DFT results

rev-vdW-DF2 predicts that AlMo3 (110) in Pm-3n (outer planes as cut: Mo2/Al2/Mo2/Mo2 at depths of 0.0/0.9/1.8/2.6 Å) (remark: not checked against measurements) has a surface energy γ (at mid-range chemical potentials) of 2.9 J/m2, a surface energy γ (Al-poor limit) of 3.0 J/m2 and a surface energy γ (Al-rich limit) of 2.9 J/m2. rev-vdW-DF2//r2SCAN+rVV10 predicts that the reaction O-Mo(NMe2)3* → O-MoH(NMe2)2* + MeN=CH2 (β-hydride elimination; following O-H* + Mo(NMe2)4 → O-Mo(NMe2)3* + HNMe2; the grafted Mo is bonded to one O of the surface) on hydroxylated α-cristobalite SiO2(101) with 4.9 single silanols per nm² (1.63 nm² cell) (remark: not checked against measurements) has an activation barrier of 0.75 eV and a barrier for the back reaction of the adsorbed products of 0.30 eV. PBE0-D3(BJ)//ωB97X-D3(BJ) gives the gas-phase ligand exchange Ir(EtCp)(chd) + AlCl3 → Ir(chd)Cl + Al(EtCp)Cl2 (chd: 1,3-cyclohexadiene) (remark: not checked against measurements) an enthalpy of the singlet transition state for step 1 of 2 relative to the separated reactants at 298 K of -1.9 kJ/mol. PBEsol on HSE06 geometries predicts that a substitutional Ag impurity in diamond cubic silicon in Fd-3m (charge -2, spin 1/2, about C1 symmetry, nucleus: Ag with 4 Si at 2.40 to 2.44 Å, part of the defect, 2.44 Å from the atom with the most spin) (remark: transition-metal guests' couplings missed their lab check; the orbital term is left out, and may be large) has an a_iso(¹⁰⁷Ag) of 3.38 MHz and a silver-107 anisotropic hyperfine interaction parameter b (with A∥ = a + 2b) of -10.9 MHz. RPBE at r2SCAN's lattice predicts that Al incorporated on the Ti sublattice complexed with interstitial H in anatase titanium dioxide in I41/amd (charge 0, C1 symmetry, local vibrational mode: the highest of 2, mainly a stretch of O-H) has a harmonic vibrational wavenumber of 3521 1/cm. GGA-PBEsol predicts that the band of the Ge-H stretch of GeH bonded to Ge and two Si (one mode per cell) at the reacting site before the step Si-H* + Hf(NMe2)4 → Si-Hf(NMe2)3* + HNMe2 on (2×1)-reconstructed Si0.5Ge0.5(100) surface with each dimer atom capped by a single H (1.2 nm² cell) (remark: one random arrangement of the alloy) has an ω_harm of 2008 1/cm. RPBE + defect scattering theory gives off-center C on Al's site in Al3Pt2 in P-3m1 (the 2d Al site) (remark: not checked against measurements) a direction-averaged residual resistivity per atomic percent in the dilute limit of 18.4 μΩ cm per at.%. ωB97M-V/SMD//B3LYP-D4 gives the first transition state in the aqueous cleavage of the Si-O bond of Si(OH)3-OHf(OH)3 (a cluster model of a silicate of Hf) by F⁻ (3 further explicit waters, etchant at 1 mol/L, associative path; at this point: Si-F forms) a Wiberg bond index (WBI) for the Si-O bond to the departing group of 0.61, a q_IAO(central Si) of 1.91 e, an IAO charge q(O) of the leaving atom of -0.83 e and a Wiberg bond index of the forming Si–F bond of 0.21.